Computed values

- monoclinic BiMgO2F (space group P21/m): r2SCAN density of states effective mass of holes 5.1 m_0, valence band effective density of states N_v at 300 K 2.9e+20 cm^-3, energy separation between the two highest valence bands 0.31 eV
- ScGa5Al (space group P4/mmm): r2SCAN main component V_zz of the EFG tensor at Sc -1.47 ×10²¹ V/m², asymmetry parameter of the electric field gradient at Sc 0.00, magnitude of the Sc quadrupole coupling constant 7.81 MHz, maximum scandium nuclear quadrupole resonance (NQR) frequency 1.67 MHz, main component V_zz of the EFG tensor at Al 0.02 ×10²¹ V/m²
- monoclinic rubidium tin sulfide RbSnS4 (space group P21/c), Mössbauer signal from 119Sn nuclei: r2SCAN+rVV10 ⟨δ⟩ relative to CaSnO3 or SnO2 1.27 mm/s
- orthorhombic Ba4SbAsO (space group Cmcm): r2SCAN+rVV10 bulk modulus B_0 40 GPa
- ZrTi2Co2 (space group Cmc21): r2SCAN density of electronic states at ε_F 0.86 per eV per atom
- triclinic calcium silver fluoride Ca2AgF6 (space group P-1): HSE06 calculated minimum direct band gap 3.03 eV
- La6ScTe8 (space group R-3): HSE06 calculated bandgap 0.00 eV
- tetragonal lanthanum silver oxysulfide (space group P4bm): r2SCAN + spin-orbit coupling valence-band spin-splitting energy 0.00 meV, SOC-induced conduction-band spin splitting 0.00 meV, conduction-band spin-splitting coefficient α 0.06 eV Å
- orthorhombic BaLa4Cr4TiO15 (space group Cmmm): r2SCAN+U total magnetic moment per atom 0.00 μB/atom
- orthorhombic Sr3In9Ga2 intermetallic (space group Immm): r2SCAN bulk modulus B_0 42 GPa
- Sr3Pt7In2 (space group R-3m): r2SCAN R at λ = 450 nm 55 %, R at λ = 550 nm 60 %, R at λ = 633 nm 60 %, R at λ = 650 nm 61 %
- hexagonal titanium chromium gallium carbide TiCrGaC (space group P-6m2): r2SCAN magnitude of the Cr quadrupole coupling constant 3.59 MHz, maximum chromium nuclear quadrupole resonance (NQR) frequency 1.80 MHz, main component V_zz of the EFG tensor at C 0.17 ×10²¹ V/m², asymmetry parameter of the electric field gradient at C 0.00
- monoclinic ThPo2Cl2 (space group C2/m): r2SCAN+rVV10 atomic volume 33.7 Å^3/atom
- monoclinic C12H6Br2Cu2FeN8 (space group C2/c): HSE06 calculated bandgap 2.32 eV
- triclinic gold(II) sulfate (space group P-1): r2SCAN+rVV10 C11 74.6 GPa, C12 13.8 GPa, C13 24.8 GPa, C22 29.8 GPa, C23 21.2 GPa, C33 50.5 GPa
- monoclinic yttrium palladium phosphide YPd8P2 (space group C2/m): r2SCAN density of electronic states at ε_F 0.40 per eV per atom
- Rb2AgBrF3 (space group Amm2): r2SCAN main component V_zz of the EFG tensor at Br 40.8 ×10²¹ V/m², asymmetry parameter of the electric field gradient at Br 0.10, magnitude of the Br quadrupole coupling constant 304 MHz, maximum bromine nuclear quadrupole resonance (NQR) frequency 152 MHz
- Li3Sr2PaSe6 (space group C2/m): r2SCAN+rVV10 electron DOS mass m_de 20 m_0, 300 K effective density of conduction-band states N_C 2.3e+21 cm^-3, energy separation to the next conduction band 0.14 eV, effective mass of a hole (m*_h) 0.99 m_0, density of states effective mass of holes 1.4 m_0, valence band effective density of states N_v at 300 K 4.2e+19 cm^-3
- cubic ZrAgAuZn intermetallic (space group F-43m): r2SCAN occupation n_3d per Zn atom 10, normalized first moment of the occupied Zn 3d projected density of states about E_F -7.39 eV
- orthorhombic nickel vanadium telluride NiVTe5 (space group Cmcm): r2SCAN+rVV10 atomic volume 25.3 Å^3/atom
- monoclinic PbFe3(P2O7)2 (space group P21/c): r2SCAN+U C46 -2.3 GPa
- monoclinic CaMg2Ga4 intermetallic (space group C2/c): r2SCAN d_NN(Ga–Ga) 2.48 Å, minimum magnesium–gallium bond distance d_min 2.79 Å, minimum calcium–gallium bond distance d_min 3.19 Å
- hexagonal gadolinium zinc arsenide GdZn3As3 (space group P63/mmc): r2SCAN distance to the convex hull 0.0 meV/atom, E_coh per atom 3.11 eV/atom, density ρ 6.38 g/cm³
- trigonal potassium iron rhodium chloride KFeRhCl6 (space group P312): HSE06 calculated bandgap 2.61 eV